Calculated properties

| Formula | Case | Theory | Remark | Reaction energy of the conversion [eV] |
|---|---|---|---|---|
| bare anatase TiO2(101) | reaction Ti* + 2 Ga(CH3)3(g) → [2 Ga in Ti's place, with 2 CH3 adsorbed]* + Ti(CH3)4(g) at a top Ti atom (originally bonded to 5 O), 1.55 nm² cell | r2SCAN+rVV10 | not checked against measurements; a state may be metastable | 2.02 |
| clean β-Ga2O3(010) | reaction Ga* + Al(C2H5)3(g) → [1 Al in Ga's place]* + Ga(C2H5)3(g) at a top Ga atom (originally bonded to 3 O), 1.37 nm² supercell | RPBE//r2SCAN+rVV10 | not checked against measurements; the surface is metastable, as it has a lower form | -2.48 |
| bare CoO(100) | reaction Co* + TiF4(g) → [1 Ti in Co's place, with 2 F adsorbed]* + CoF2(g) at a top Co atom (originally bonded to 5 O), 1.42 nm² cell | r2SCAN+rVV10 | not checked against measurements | 1.21 |
| amorphous SiO2 with 1.4 free OH per nm² | reaction Si* + 2 Al(C2H5)3(g) → [2 Al in Si's place, with 2 C2H5 adsorbed]* + Si(C2H5)4(g) at a top Si atom (originally bonded to 4 O), 1.45 nm² cell | RPBE//r2SCAN+rVV10 | not checked against measurements; a state may be metastable; another Si also takes a fifth neighbour, which the equation doesn't show; one patch of a glass that a learned potential made; the site is in a strained three-membered ring; the surface is metastable, as it has a lower form | -3.53 |